{"compound": "4H-CSi", "system": "complex formed by titanium incorporated on the silicon sublattice and magnesium incorporated on the silicon sublattice, 4H polytype, charge 0, C1 symmetry, local vibrational mode: the highest of 4, mostly of atoms other than the defect's Mg, in a phonon gap", "method": "r²SCAN", "remark": "its lab check passed, but had no case like this; the ground state's spin is unsure", "²⁴Mg → ²⁶Mg isotope shift of the harmonic frequency (defect Mg atom substituted) [1/cm]": -2.2, "¹²C→¹³C isotope shift of the harmonic frequency for one C atom 2.05 Å from the defect's Mg [1/cm]": -16.0}
{"compound": "diamond-cubic Ge", "space_group": "Fd-3m", "system": "N on Ge's site next to interstitial O, at the measured lattice, charge +1, Cs symmetry, local vibrational mode: the 2nd highest of 5", "method": "r²SCAN", "harmonic ¹⁶O → ¹⁸O isotope shift for the defect O atom [1/cm]": -1.9, "isotopic shift in harmonic frequency on replacing the defect's ¹⁴N with ¹⁵N [1/cm]": -14.8}